Calculated properties

willemite-type zinc orthogermanate, neutral O monovacancy (site 2 of 4), 42-atom supercell, referenced to the pure elements / r²SCAN+D3(BJ) / defect formation energy 4.11 eV
YPd5Te [P4/mmm], neutral Y interstitial, 28-atom cell, from the pure elements / HSE06 (remark: doubtful: it includes the strain energy of another functional's geometry) / defect formation energy -0.77 eV
KNa₂ScBr₆ [R3] / HSE06 / lattice constant a 7.446 Å / lattice constant c 20.28 Å
gupeiite (triiron silicide), Pt incorporated on the Si sublattice, 1 of 8 replaced / PBEsol+DMFT / largest lasting moment of a d shell in the paramagnet 2.368 μB / largest instantaneous moment of a d shell 2.634 μB
Sc₃Pd₂ [R-3], Lu incorporated on the Sc sublattice (10-fold site), 1 of 18 replaced / r²SCAN+SOC / substitution energy 0.01 eV
CaMg₅Cu₂(010) slab [Immm], 4.1 Å thick layer / r²SCAN+rVV10 / work function 3.23 eV
CaAg₂GeS₄(100) slab [I222], 13.5 Å thick layer / HSE06 / calculated band gap 1.88 eV
VW₈(110) slab [I4/mmm], 13.3 Å thick layer / HSE06 (remark: doubtful) / density of states within about 0.2 eV of the Fermi level 0.480 states/eV per atom
La₄AgZn₂Al [C2/m] / PBEsol / density of states within about 0.4 eV of the Fermi level 0.926 states/eV per atom
Zr₂Br₃ClI₄ [P1] / HSE06+D3 / density 4.130 g/cm³ / mean distance to the nearest neighbour 2.604 Å / lattice constant a 7.076 Å / lattice constant b 7.875 Å / lattice constant c 7.890 Å / mean distance from Br to its nearest neighbour 2.475 Å
Nb₂MoCo(110) slab [Fm-3m], 4.4 Å thick layer / HISS / density of states within about 0.2 eV of the Fermi level 0.694 states/eV per atom / spin polarisation near the Fermi level 29.84 % / largest spin moment on one atom 1.820 μB
fluorite-type PtSn₂ [Fm-3m], Pb incorporated on the Pt sublattice, 1 of 8 replaced / r²SCAN+SOC (remark: doubtful) / density of states within about 0.4 eV of the Fermi level 0.457 states/eV per atom
WC-type hafnium monosulfide(11-20) slab, 10.1 Å thick layer / r²SCAN+SOC / work function 3.60 eV
Ba₃Sc₂Bi₄(010) slab [C2/m], 4.9 Å thick layer / HISS / calculated smallest direct gap 1.380 eV
Cs₄IrO₄ [C2/m] / PBEsol / largest spin moment on one atom 1.256 μB
Pb₄SnSe₅(100) slab [C2/m], 12.4 Å thick layer / HSE06 / calculated band gap 1.20 eV
Mg₂AgAlS₄(100) slab [I-42m], 14.2 Å thick layer / vdW-DF3-opt2 / calculated band gap 1.38 eV
B₄P₂AsSb [P-4m2], neutral P monovacancy, 32-atom supercell, referenced to the pure elements / PBEsol (remark: doubtful: the cell, or its vacuum, may be too small for this result) / defect formation energy 4.78 eV
ZrAg₄(001) slab [Immm], 21.8 Å thick layer / r²SCAN / surface energy 0.96 J/m2
KCoCl₃(10-10) slab [P6₃/mmc], 17.7 Å thick layer / vdW-DF2 (remark: doubtful: it includes the strain energy of another functional's geometry) / surface energy 0.22 J/m2
Sr₃Al₂SnGe(100) slab [Imm2], 6.5 Å thick layer / r²SCAN / work function 3.13 eV
Pb₃S₂Se(010) slab [Immm], 12.0 Å thick layer / PBEsol / ionization energy 4.44 eV
Y₃Ni₂Si₂(100) slab [Immm], 6.0 Å thick layer / PBEsol / density of states within about 0.2 eV of the Fermi level 0.877 states/eV per atom
Mg₂Hg₄MnZnTe₈ [I-42m] / PBEsol / largest spin moment on one atom 4.242 μB / energy of mixing from MgHg2ZnTe4 and MgHg2MnTe4 in the P-4m2 structure -3.295 meV/atom